First-principles data

Q: What does r²SCAN-D4//ωB97X-D3(BJ) give for the electron-attachment-induced cleavage of vapor-phase PH(SiH3) into neutral P(SiH3) and the atomic hydrogen anion (remark: not checked against measurements)?
A: The thermochemical threshold at 0 K is 2.54 eV.